## α-quartz SiO2(0001) with 9.7 geminal silanols per nm², band of the bend of OH bonded to Si (the higher in wavenumber of 2 such; 7 modes per cell), 1.4 nm² surface cell
r²SCAN+rVV10 results
remark: not checked against measurements
IR intensity per cell with the field normal to the surface: 26 km/mol

## (110)-oriented silicon with hydrogen surface termination outside the reaction site, band of the Si-H stretch of SiH bonded to Si (one mode per cell) at the reacting site after the step SiH2CH3* → SiH* + CH4(g) (at two bonded surface atoms (Si-SiH2CH3 and Si-H)), 1.3 nm² surface cell
DFT (PBEsol) results
remark: not checked against measurements; the product may have lower forms; rough, from few k-points
integrated IR absorption intensity per cell, summed over both in-plane polarisations: 250 km/mol